## CIF₃ (Cmc2₁, No. 36)
DFT-LDA results
calculated band gap: 3.38 eV

## CdHg₂S₂Se (R3m, No. 160), -2.25% biaxial strain in the (0001) plane, other dimensions held
DFT (r2SCAN) results
remark: doubtful: the gap is so narrow that the bands may be crossed or inverted
calculated band gap: 0.10 eV

## SiTe2 (I4/mcm), at 1.5 GPa
WC results
calculated band gap: 0.00 eV

## CaMg₂Co (Cmcm, No. 63)
DFT (r2SCAN) results
calculated band gap: 0.00 eV